Simulation summary

- TiMnFePt (space group Pmmm), +1.2% uniaxial strain along [001]: PBEsol longest distance from Fe to its first shell of neighbours 2.807 Å, mean transverse strain -0.406 %
- hafnium zirconium tantalum sulfide HfZrTaS6, 2D sheet, biaxial in-plane strain ε = -1.2%: HSE06 computed band gap 0.00 eV